Calculated properties

Crystal	Case	Method	Remark	Result
methylated a-SiO2 representing SiOCH, with surface densities of 2.8 nm⁻² for Si-CH3 and 1.4 nm⁻² for OH	reaction acetone → C3H6O(CH3)* (in which the surface's Si-C bond parts, with what it took from the surface in brackets), 1.45 nm² cell	r2SCAN+rVV10	one patch of a glass that a learned potential made; the slab may have a lower form	length of the new O-Si bond in the product 1.60 Å; length of the new C-C bond in the product 1.52 Å
Si(100)-2×1:H, with a single H on every dimer atom	reaction Si-H* + AcOH → Si-OAc* + H2 (AcOH = acetic acid), 1.18 nm² cell	r2SCAN+rVV10	-	length of the new O-Si bond in the product 1.71 Å
otherwise H-terminated 4H-SiC(000-1) with bilayer steps	reaction H2O(g) → OH* + H* (dissociative adsorption) at two neighbouring atoms of a step's edge (bare Si and bare Si), 2.62 nm² cell	r2SCAN+rVV10	-	length of the new O-Si bond in the product 1.67 Å; length of the new H-Si bond in the product 1.49 Å
a-Si3N4 (F: 4.3 nm⁻², NH: 4.3 nm⁻²)	reaction Mo(CO)6 → MoC6O6* (in which the surface's Si-N bond parts), 1.16 nm² cell	r2SCAN+rVV10	its edge-sharing tetrahedra may be unusually reactive; one patch of a glass that a learned potential made; the slab has a lower form	length of the new O-Si bond in the product 1.66 Å; length of the new C-N bond in the product 1.34 Å